Simulation summary

r²SCAN gives the Sr4Pd5As3 (11-28) surface [P-6m2] a work function Φ of 3.64 eV.
r²SCAN+rVV10 gives CoHf6N4 [Cmcm] a modulus of rigidity (G) of 144 GPa and a tensile modulus of 357 GPa.
r²SCAN gives spinel CdSc2S4 a modulus of rigidity (G) of 27 GPa and a tensile modulus of 72 GPa.
r²SCAN gives Ba7TiN6 [Pbcn] a D_calc of 5.79 g cm⁻³, a signed distance to the hull of all other phases (positive above) of 35 meV atom⁻¹ and a cohesive energy E_c of 4.28 eV/atom.